{"formula": "the reaction HfH(NH2)(Cp)* → HfH(Cp)* + NH2* on Hf/N-terminated HfN(100)", "xc": "rev-vdW-DF2", "d(Hf–N) at the transition state for the bond being cleaved [angstrom]": 3.11, "ν‡ (magnitude of the imaginary frequency, fixed slab) [cm-1]": 213, "transition-state net Bader charge of the adsorbate [e]": -0.70, "ZPE(TS) − ZPE(reactant state) [eV]": -0.04}